First-principles data

GaAlAsBi in R3m by LDA -> enthalpy of formation -0.07 eV/atom
Sn$_3$CSi$_8$ in Cm by r²SCAN (remark: doubtful: it includes the strain energy of another functional's geometry) -> enthalpy of formation 0.17 eV/atom
Cd$_3$Mg$_2$ZnS$_4$Se$_2$ in P3m1 by SevenNet-0 (machine-learned potential) -> enthalpy of formation -0.88 eV/atom
ThPdSn in F-43m by TPSS (remark: doubtful: it includes the strain energy of another functional's geometry) -> enthalpy of formation -0.86 eV/atom
zinc-blende SiSn by LAK (remark: doubtful: it includes the strain energy of another functional's geometry) -> enthalpy of formation 0.20 eV/atom
Y$_2$AgAuTi$_4$O$_{12}$ in Pm by MACE-MPA-0 (machine-learned potential) -> enthalpy of formation -2.78 eV/atom
Ag$_3$Cd in P6$_3$/mmc by PBE (remark: doubtful: it includes the strain energy of another functional's geometry) -> enthalpy of formation -0.02 eV/atom
Ti$_3$InO$_6$ in R3 by LDA (remark: doubtful: it includes the strain energy of another functional's geometry) -> enthalpy of formation -2.92 eV/atom